Simulation summary

Within DFT (r2SCAN), NiAgZn2 (P4/mmm) is found to have a ratio of absorption cross-section to particle volume for a small sphere suspended in water at wavelengths of 400 to 700 nm of 23 μm²/μm³ and a ratio of absorption cross-section to particle volume for a small sphere suspended in water at wavelengths of 700 to 1350 nm of 4.1 μm²/μm³. HfPd6Ge (Cmmm, orthorhombic) was studied in DFT (r2SCAN), where its ratio of absorption cross-section to particle volume for a small sphere suspended in water at wavelengths of 400 to 700 nm equals 10 μm²/μm³ and its ratio of absorption cross-section to particle volume for a small sphere suspended in water at wavelengths of 700 to 1350 nm equals 3.0 μm²/μm³. Within DFT (r2SCAN), ordered Sr0.5Ca0.5Pd2 (F-43m, cubic) is found to have a ratio of absorption cross-section to particle volume for a small sphere suspended in water at wavelengths of 400 to 700 nm of 21 μm²/μm³ and a ratio of absorption cross-section to particle volume for a small sphere suspended in water at wavelengths of 700 to 1350 nm of 4.5 μm²/μm³. Within DFT (r2SCAN), Heusler Ni2HfAl is found to have a ratio of absorption cross-section to particle volume for a small sphere suspended in water at wavelengths of 400 to 700 nm of 14 μm²/μm³ and a ratio of absorption cross-section to particle volume for a small sphere suspended in water at wavelengths of 700 to 1350 nm of 9.6 μm²/μm³. Sr2Bi (I4/mmm, tetragonal) was studied in r²SCAN+rVV10, where its ratio of absorption cross-section to particle volume for a small sphere suspended in water at wavelengths of 400 to 700 nm equals 8.4 μm²/μm³ and its ratio of absorption cross-section to particle volume for a small sphere suspended in water at wavelengths of 700 to 1350 nm equals 2.7 μm²/μm³. Within DFT (r2SCAN), ErRu2Ge2 (I4/mmm, tetragonal) is found to have a ratio of absorption cross-section to particle volume for a small sphere suspended in water at wavelengths of 400 to 700 nm of 17 μm²/μm³ and a ratio of absorption cross-section to particle volume for a small sphere suspended in water at wavelengths of 700 to 1350 nm of 8.2 μm²/μm³. PdZn3 (I4/mmm, tetragonal) was studied in DFT (r2SCAN), where its ratio of absorption cross-section to particle volume for a small sphere suspended in water at wavelengths of 400 to 700 nm equals 18 μm²/μm³ and its ratio of absorption cross-section to particle volume for a small sphere suspended in water at wavelengths of 700 to 1350 nm equals 3.8 μm²/μm³. Within DFT (r2SCAN), SrRu2BP (I4mm) is found to have a ratio of absorption cross-section to particle volume for a small sphere suspended in water at wavelengths of 400 to 700 nm of 15 μm²/μm³ and a ratio of absorption cross-section to particle volume for a small sphere suspended in water at wavelengths of 700 to 1350 nm of 7.2 μm²/μm³. Ca3AgSn12 (P4/mmm, tetragonal) was studied in DFT (r2SCAN), where its ratio of absorption cross-section to particle volume for a small sphere suspended in water at wavelengths of 400 to 700 nm equals 9.0 μm²/μm³ and its ratio of absorption cross-section to particle volume for a small sphere suspended in water at wavelengths of 700 to 1350 nm equals 1.5 μm²/μm³. Within DFT (r2SCAN), BaGe6 (Cmcm, orthorhombic) is found to have a ratio of absorption cross-section to particle volume for a small sphere suspended in water at wavelengths of 400 to 700 nm of 8.0 μm²/μm³ and a ratio of absorption cross-section to particle volume for a small sphere suspended in water at wavelengths of 700 to 1350 nm of 3.5 μm²/μm³. Within r²SCAN+rVV10, La3ZnN (Pm-3m, cubic) is found to have a ratio of absorption cross-section to particle volume for a small sphere suspended in water at wavelengths of 400 to 700 nm of 28 μm²/μm³ and a ratio of absorption cross-section to particle volume for a small sphere suspended in water at wavelengths of 700 to 1350 nm of 6.8 μm²/μm³. ScPtZn4 (Pmma, orthorhombic) was studied in DFT (r2SCAN), where its ratio of absorption cross-section to particle volume for a small sphere suspended in water at wavelengths of 400 to 700 nm equals 17 μm²/μm³ and its ratio of absorption cross-section to particle volume for a small sphere suspended in water at wavelengths of 700 to 1350 nm equals 5.2 μm²/μm³. LaCu4GeP2 (P4/nmm, tetragonal) was studied in DFT (r2SCAN), where its ratio of absorption cross-section to particle volume for a small sphere suspended in water at wavelengths of 400 to 700 nm equals 15 μm²/μm³ and its ratio of absorption cross-section to particle volume for a small sphere suspended in water at wavelengths of 700 to 1350 nm equals 7.8 μm²/μm³. Co6IrPt (P-6m2, hexagonal) was studied in DFT (r2SCAN), where its ratio of absorption cross-section to particle volume for a small sphere suspended in water at wavelengths of 400 to 700 nm equals 9.1 μm²/μm³ and its ratio of absorption cross-section to particle volume for a small sphere suspended in water at wavelengths of 700 to 1350 nm equals 3.2 μm²/μm³. Within DFT (r2SCAN), Lu3CdN (Pm-3m, cubic) is found to have a ratio of absorption cross-section to particle volume for a small sphere suspended in water at wavelengths of 400 to 700 nm of 13 μm²/μm³ and a ratio of absorption cross-section to particle volume for a small sphere suspended in water at wavelengths of 700 to 1350 nm of 4.4 μm²/μm³. Within DFT (r2SCAN), YNi3ZnB (P6/mmm, hexagonal) is found to have a ratio of absorption cross-section to particle volume for a small sphere suspended in water at wavelengths of 400 to 700 nm of 20 μm²/μm³ and a ratio of absorption cross-section to particle volume for a small sphere suspended in water at wavelengths of 700 to 1350 nm of 5.3 μm²/μm³. Within r²SCAN+U, MnIO2 (R-3m) is found to have a ratio of absorption cross-section to particle volume for a small sphere suspended in water at wavelengths of 400 to 700 nm of 36 μm²/μm³ and a ratio of absorption cross-section to particle volume for a small sphere suspended in water at wavelengths of 700 to 1350 nm of 10 μm²/μm³. CaAuIn (P-6m2, hexagonal) was studied in DFT (r2SCAN), where its ratio of absorption cross-section to particle volume for a small sphere suspended in water at wavelengths of 400 to 700 nm equals 29 μm²/μm³ and its ratio of absorption cross-section to particle volume for a small sphere suspended in water at wavelengths of 700 to 1350 nm equals 4.8 μm²/μm³. LaGaSi (P3m1, trigonal) was studied in DFT (r2SCAN), where its ratio of absorption cross-section to particle volume for a small sphere suspended in water at wavelengths of 400 to 700 nm equals 15 μm²/μm³ and its ratio of absorption cross-section to particle volume for a small sphere suspended in water at wavelengths of 700 to 1350 nm equals 5.6 μm²/μm³. Sr3YFe2O9 (P-3m1, trigonal) was studied in r²SCAN+U, where its ratio of absorption cross-section to particle volume for a small sphere suspended in water at wavelengths of 400 to 700 nm equals 12 μm²/μm³ and its ratio of absorption cross-section to particle volume for a small sphere suspended in water at wavelengths of 700 to 1350 nm equals 13 μm²/μm³. Within DFT (r2SCAN), Ba2Zn4Sn3Ge (P-4m2, tetragonal) is found to have a ratio of absorption cross-section to particle volume for a small sphere suspended in water at wavelengths of 400 to 700 nm of 12 μm²/μm³ and a ratio of absorption cross-section to particle volume for a small sphere suspended in water at wavelengths of 700 to 1350 nm of 6.4 μm²/μm³. Within r²SCAN+U, BaGd2Mn2O7 (P42/mnm) is found to have a ratio of absorption cross-section to particle volume for a small sphere suspended in water at wavelengths of 400 to 700 nm of 10 μm²/μm³ and a ratio of absorption cross-section to particle volume for a small sphere suspended in water at wavelengths of 700 to 1350 nm of 16 μm²/μm³. Within DFT (r2SCAN), Sr3Pd20Ge6 (Fm-3m, cubic) is found to have a ratio of absorption cross-section to particle volume for a small sphere suspended in water at wavelengths of 400 to 700 nm of 21 μm²/μm³ and a ratio of absorption cross-section to particle volume for a small sphere suspended in water at wavelengths of 700 to 1350 nm of 5.4 μm²/μm³. Sc3S (Cmcm) was studied in DFT (r2SCAN), where its ratio of absorption cross-section to particle volume for a small sphere suspended in water at wavelengths of 400 to 700 nm equals 20 μm²/μm³ and its ratio of absorption cross-section to particle volume for a small sphere suspended in water at wavelengths of 700 to 1350 nm equals 6.2 μm²/μm³. Within r²SCAN+rVV10, rock-salt LaSe (Fm-3m) is found to have a ratio of absorption cross-section to particle volume for a small sphere suspended in water at wavelengths of 400 to 700 nm of 36 μm²/μm³ and a ratio of absorption cross-section to particle volume for a small sphere suspended in water at wavelengths of 700 to 1350 nm of 19 μm²/μm³. Sn5Sb (P6/mmm) was studied in DFT (r2SCAN), where its ratio of absorption cross-section to particle volume for a small sphere suspended in water at wavelengths of 400 to 700 nm equals 4.9 μm²/μm³ and its ratio of absorption cross-section to particle volume for a small sphere suspended in water at wavelengths of 700 to 1350 nm equals 1.7 μm²/μm³. Within DFT (r2SCAN), Hf3Rh2Cu (P4/mmm) is found to have a ratio of absorption cross-section to particle volume for a small sphere suspended in water at wavelengths of 400 to 700 nm of 24 μm²/μm³ and a ratio of absorption cross-section to particle volume for a small sphere suspended in water at wavelengths of 700 to 1350 nm of 4.7 μm²/μm³. Y3IrIn3Si2 (P-62m, hexagonal) was studied in DFT (r2SCAN), where its ratio of absorption cross-section to particle volume for a small sphere suspended in water at wavelengths of 400 to 700 nm equals 9.7 μm²/μm³ and its ratio of absorption cross-section to particle volume for a small sphere suspended in water at wavelengths of 700 to 1350 nm equals 3.0 μm²/μm³. Within DFT (r2SCAN), RhAl2 (I4/mmm, tetragonal) is found to have a ratio of absorption cross-section to particle volume for a small sphere suspended in water at wavelengths of 400 to 700 nm of 8.4 μm²/μm³ and a ratio of absorption cross-section to particle volume for a small sphere suspended in water at wavelengths of 700 to 1350 nm of 6.2 μm²/μm³. Within DFT (r2SCAN), NbRh4Zn3 (P4/mmm, tetragonal) is found to have a ratio of absorption cross-section to particle volume for a small sphere suspended in water at wavelengths of 400 to 700 nm of 8.9 μm²/μm³ and a ratio of absorption cross-section to particle volume for a small sphere suspended in water at wavelengths of 700 to 1350 nm of 4.1 μm²/μm³. Within DFT (r2SCAN), SrCu2SbAs (P4/nmm, tetragonal) is found to have a ratio of absorption cross-section to particle volume for a small sphere suspended in water at wavelengths of 400 to 700 nm of 15 μm²/μm³ and a ratio of absorption cross-section to particle volume for a small sphere suspended in water at wavelengths of 700 to 1350 nm of 11 μm²/μm³. Within DFT (r2SCAN), La2Pt4Ge3Bi (P-4m2, tetragonal) is found to have a ratio of absorption cross-section to particle volume for a small sphere suspended in water at wavelengths of 400 to 700 nm of 21 μm²/μm³ and a ratio of absorption cross-section to particle volume for a small sphere suspended in water at wavelengths of 700 to 1350 nm of 6.4 μm²/μm³.